formula & symmetry & case & functional & remark & largest local spin magnetic moment μ_spin [μ_B] \\
\hline
CdCl2-type cobalt chloride & - & two-dimensional crystal, 3L & HSE03 & - & 2.686 \\
RuLiF₆ & #148 & - & PBE+U & - & 2.110 \\
Li₈SbAsV₂O₁₂ & #5 & - & AM05+U & not the ground state & 1.891 \\
GeSi₂N₄ & #6 & V_Ge (q = 0) defect (site 2 of 2), 28-site supercell & PBEsol & doubtful & 0.634 \\
Hf₃GeO₈ & #215 & Y_Hf defect, site fraction 1/6 & revPBE & - & 0.063 \\
BeFeNiSi & - & (110) film, about 8 Å thick, with Mg for the outermost Be & PBE & doubtful & 1.063 \\
CoMnP(0 1 0) & #62 & 5.1 Å thick & LDA & - & 3.207 \\
Rb2CrF6 & Fm-3m & - & PBEsol & - & 1.884 \\
SnPbTe₂ & #166 & Te_Pb (q = 0) defect, 28-site supercell & PBEsol & - & 0.001 \\
HfZr3O8 & P-4m2 & Nb substituting for Zr (site 2 of 2), 1 in 12 & PBE & doubtful & 0.728 \\
Sc2GaAlN4 & I-4 & neutral Sc vacancy (site 2 of 2), 32-atom cell & r2SCAN & - & 0.170 \\
ordered Ge₀.₅Si₀.₅O₂ & #5 & N_O defect (site 2 of 5), dopant: N, 12.5% & PBE & doubtful & 0.279 \\
ordered In₂.₅Ga₀.₅N₂As & #157 & Si_As defect, site fraction 1/6 & HSE06 & - & 0.207 \\
Ag & - & (0001) film, about 14 Å thick, with Fe for the outermost Ag & PW91 & doubtful & 2.995 \\
FeCdBr₄ & - & two-dimensional crystal & PBE & - & 3.491 \\
ordered MnS₀.₅Te₀.₅(112̄0) & #160 & 4.2 Å thick & PBE & - & 4.355 \\